{"compound": "interstitial O in amorphous In-Ga-Zn oxide (In:Ga:Zn = 1:1:4)", "system": "mean over sites", "method": "HSE06 (relaxed in HSE06)", "remark": "a learned potential made the glass; not checked against measurements; it may sooner change its charge at some sites; a lower hop is often missed", "lowest single-hop barrier (charge -2, the spare oxide ion moves on) [eV]": 0.72}